Q: What does DFT-PBE give for Na2O6IBr (P21) (remark: doubtful: it includes the strain energy of another functional's geometry)?
A: The ΔH$_{mix}$ relative to NaO$_3$Br (P213) and NaO$_3$I (P213) is 4.176 meV/atom.

Q: What does DFT-PBE give for Na$_4$O$_{12}$IBr$_3$ (R3) (remark: doubtful: it includes the strain energy of another functional's geometry)?
A: The ΔH$_{mix}$ relative to NaO$_3$Br (P213) and NaO$_3$I (P213) is 3.039 meV/atom.